We ran r2SCAN, static, by perturbation theory on ordered Mg$_{0.5}$Hg$_{0.5}$Se in Pmn2$_1$ and found that its static SHG d$_{max}$ (parallel polarizations) is 62.12 pm/V and its static powder d$_{eff}$ is 41.02 pm/V. We ran r2SCAN, static, by perturbation theory on I-Cu$_2$WS$_4$ and found that its static SHG d$_{max}$ (parallel polarizations) is 30.34 pm/V and its static powder d$_{eff}$ is 22.21 pm/V. When SrSiTeO$_6$ in P312 is calculated with r2SCAN, static, by perturbation theory, the static SHG d$_{max}$ (parallel polarizations) is 2.95 pm/V and the static powder d$_{eff}$ is 2.036 pm/V. When Te$_2$SO$_7$ in Pmn2$_1$ is calculated with r2SCAN, static, by perturbation theory, the static SHG d$_{max}$ (parallel polarizations) is 4.86 pm/V and the static powder d$_{eff}$ is 2.909 pm/V.